At the PBE0-D3(BJ)//ωB97X-D3(BJ) level, gaseous Fe(CO)3(NCMe)⁺ (quartet, cation of: (acetonitrile)tricarbonyliron) (remark: a ground state's spin is unsure) shows a doublet–quartet electronic energy gap (E<sub>D</sub> − E<sub>Q</sub>) of 0.05 eV.
At the ωB97M-V//ωB97X-D3(BJ) level, gaseous MoCl3(PMe3)2 (name: trichlorobis(trimethylphosphine)molybdenum) shows a doublet–quartet electronic energy gap (E<sub>D</sub> − E<sub>Q</sub>) of 0.27 eV.
According to B2GP-PLYP-D3(BJ)//ωB97X-D3(BJ), gaseous Nb(OEt)2 (name: diethoxoniobium) (remark: the doublet is spin-contaminated, so the true gap may differ much) has a doublet–quartet electronic energy gap (E<sub>D</sub> − E<sub>Q</sub>) of 0.49 eV.
According to ωB97M-V//ωB97X-D3(BJ), gaseous MoCp2(OH)2⁻ (quartet, rearranged, anion of: bis(cyclopentadienyl)dihydroxomolybdenum) (remark: a ground state's spin is unsure) has a doublet–quartet electronic energy gap (E<sub>D</sub> − E<sub>Q</sub>) of 0.04 eV.
At the ωB97M-V//ωB97X-D3(BJ) level, gaseous Ru(Me-amd) (name: (N,N'-dimethylacetamidinato)ruthenium) (remark: a ground state's spin is unsure) shows a doublet–quartet electronic energy gap (E<sub>D</sub> − E<sub>Q</sub>) of 0.05 eV.
At the r2SCAN-D4//ωB97X-D3(BJ) level, gaseous ZrCpF⁻ (quartet, anion of: (cyclopentadienyl)fluorozirconium) (remark: a ground state's spin is unsure) shows a doublet–quartet electronic energy gap (E<sub>D</sub> − E<sub>Q</sub>) of 0.10 eV.
At the B2GP-PLYP-D3(BJ)//ωB97X-D3(BJ) level, gaseous OsF4⁺ (quartet, cation of: osmium tetrafluoride) (remark: a ground state's spin is unsure) shows a doublet–quartet electronic energy gap (E<sub>D</sub> − E<sub>Q</sub>) of 0.06 eV.
According to r2SCAN-D4//ωB97X-D3(BJ), gaseous ZrCl (name: zirconium monochloride) (remark: a ground state's spin is unsure) has a doublet–quartet electronic energy gap (E<sub>D</sub> − E<sub>Q</sub>) of 0.22 eV.
According to ωB97M-V//ωB97X-D3(BJ), gaseous TaH⁺ (quartet, cation of: tantalum monohydride) (remark: the doublet is spin-contaminated, so the true gap may differ much) has a doublet–quartet electronic energy gap (E<sub>D</sub> − E<sub>Q</sub>) of 0.32 eV.
At the r2SCAN-D4//ωB97X-D3(BJ) level, gaseous MoF2⁺ (quartet, cation of: molybdenum difluoride) shows a doublet–quartet electronic energy gap (E<sub>D</sub> − E<sub>Q</sub>) of 0.29 eV.
At the r2SCAN-D4//ωB97X-D3(BJ) level, gaseous WCl2Br (name: bromodichlorotungsten) (remark: the doublet is spin-contaminated, so the true gap may differ much) shows a doublet–quartet electronic energy gap (E<sub>D</sub> − E<sub>Q</sub>) of 0.43 eV.
According to r2SCAN-D4//ωB97X-D3(BJ), gaseous NiOBr (name: bromooxonickel) (remark: the doublet is spin-contaminated, so the true gap may differ much) has a doublet–quartet electronic energy gap (E<sub>D</sub> − E<sub>Q</sub>) of 0.46 eV.
According to ωB97M-V//ωB97X-D3(BJ), gaseous MoOBr (name: bromooxomolybdenum) (remark: the doublet is spin-contaminated, so the true gap may differ much) has a doublet–quartet electronic energy gap (E<sub>D</sub> − E<sub>Q</sub>) of 0.38 eV.
According to r2SCAN-D4//ωB97X-D3(BJ), gaseous MoCpH⁺ (quartet, cation of: (cyclopentadienyl)hydridomolybdenum) has a doublet–quartet electronic energy gap (E<sub>D</sub> − E<sub>Q</sub>) of 0.30 eV.
At the PBE0-D3(BJ)//ωB97X-D3(BJ) level, gaseous Mo(OMe)3 (name: trimethoxomolybdenum) shows a doublet–quartet electronic energy gap (E<sub>D</sub> − E<sub>Q</sub>) of 0.58 eV.
According to PBE0-D3(BJ)//ωB97X-D3(BJ), gaseous Ir(MeCp)⁻ (quartet, anion of: (methylcyclopentadienyl)iridium) has a doublet–quartet electronic energy gap (E<sub>D</sub> − E<sub>Q</sub>) of 0.49 eV.
According to PBE0-D3(BJ)//ωB97X-D3(BJ), gaseous W(NH2)3 (name: triamidotungsten) has a doublet–quartet electronic energy gap (E<sub>D</sub> − E<sub>Q</sub>) of 0.39 eV.
At the PBE0-D3(BJ)//ωB97X-D3(BJ) level, gaseous NbO(OMe)⁻ (quartet, anion of: methoxooxoniobium) (remark: the doublet is spin-contaminated, so the true gap may differ much; a ground state's spin is unsure) shows a doublet–quartet electronic energy gap (E<sub>D</sub> − E<sub>Q</sub>) of 0.21 eV.
According to PBE0-D3(BJ)//ωB97X-D3(BJ), gaseous W(O)H (name: hydridooxotungsten) (remark: the doublet is spin-contaminated, so the true gap may differ much) has a doublet–quartet electronic energy gap (E<sub>D</sub> − E<sub>Q</sub>) of 0.39 eV.
At the r2SCAN-D4//ωB97X-D3(BJ) level, gaseous Co(NMe2)⁻ (quartet, anion of: (dimethylamido)cobalt) (remark: the doublet is spin-contaminated, so the true gap may differ much) shows a doublet–quartet electronic energy gap (E<sub>D</sub> − E<sub>Q</sub>) of 0.36 eV.
According to B2GP-PLYP-D3(BJ)//ωB97X-D3(BJ), gaseous Rh(dmae)⁻ (quartet, anion of: (2-dimethylaminoethoxo)rhodium) (remark: the doublet is spin-contaminated, so the true gap may differ much; a ground state's spin is unsure) has a doublet–quartet electronic energy gap (E<sub>D</sub> − E<sub>Q</sub>) of 0.23 eV.
According to ωB97M-V//ωB97X-D3(BJ), gaseous VO (name: vanadium monoxide) (remark: the doublet is spin-contaminated, so the true gap may differ much) has a doublet–quartet electronic energy gap (E<sub>D</sub> − E<sub>Q</sub>) of 0.33 eV.
According to B2GP-PLYP-D3(BJ)//ωB97X-D3(BJ), gaseous WOS⁻ (quartet, anion of: oxosulfidotungsten) (remark: the doublet is spin-contaminated, so the true gap may differ much) has a doublet–quartet electronic energy gap (E<sub>D</sub> − E<sub>Q</sub>) of 0.12 eV.
At the B2GP-PLYP-D3(BJ)//ωB97X-D3(BJ) level, gaseous Ru(O2CH)2⁺ (quartet, cation of: bis(formato)ruthenium) shows a doublet–quartet electronic energy gap (E<sub>D</sub> − E<sub>Q</sub>) of 0.29 eV.
According to ωB97M-V//ωB97X-D3(BJ), gaseous CoOCl2 (name: dichlorooxocobalt) (remark: the doublet is spin-contaminated, so the true gap may differ much) has a doublet–quartet electronic energy gap (E<sub>D</sub> − E<sub>Q</sub>) of 0.43 eV.
At the PBE0-D3(BJ)//ωB97X-D3(BJ) level, gaseous WO(NMe2) (name: (dimethylamido)oxotungsten) (remark: the doublet is spin-contaminated, so the true gap may differ much) shows a doublet–quartet electronic energy gap (E<sub>D</sub> − E<sub>Q</sub>) of 0.31 eV.
At the r2SCAN-D4//ωB97X-D3(BJ) level, gaseous Mo(NtBu)H2⁻ (quartet, anion of: (tert-butylimido)dihydridomolybdenum) shows a doublet–quartet electronic energy gap (E<sub>D</sub> − E<sub>Q</sub>) of 0.31 eV.
According to B2GP-PLYP-D3(BJ)//ωB97X-D3(BJ), gaseous FeI2(CO)2⁻ (quartet, anion of: dicarbonyldiiodoiron) (remark: spin-contaminated) has a doublet–quartet electronic energy gap (E<sub>D</sub> − E<sub>Q</sub>) of 0.27 eV.
At the PBE0-D3(BJ)//ωB97X-D3(BJ) level, gaseous Co(MeCp)⁻ (quartet, anion of: (methylcyclopentadienyl)cobalt) (remark: the doublet is spin-contaminated, so the true gap may differ much) shows a doublet–quartet electronic energy gap (E<sub>D</sub> − E<sub>Q</sub>) of 0.28 eV.
According to PBE0-D3(BJ)//ωB97X-D3(BJ), gaseous MoEtCl3⁻ (quartet, anion of: trichloro(ethyl)molybdenum) (remark: the doublet is spin-contaminated, so the true gap may differ much) has a doublet–quartet electronic energy gap (E<sub>D</sub> − E<sub>Q</sub>) of 0.56 eV.
At the B2GP-PLYP-D3(BJ)//ωB97X-D3(BJ) level, gaseous Co(O2CH)⁻ (quartet, rearranged, anion of: (formato)cobalt) (remark: the doublet is spin-contaminated, so the true gap may differ much) shows a doublet–quartet electronic energy gap (E<sub>D</sub> − E<sub>Q</sub>) of 0.28 eV.
At the B2GP-PLYP-D3(BJ)//ωB97X-D3(BJ) level, gaseous MoCl3(OEt)⁻ (quartet, anion of: trichloro(ethoxo)molybdenum) (remark: the doublet is spin-contaminated, so the true gap may differ much) shows a doublet–quartet electronic energy gap (E<sub>D</sub> − E<sub>Q</sub>) of 0.54 eV.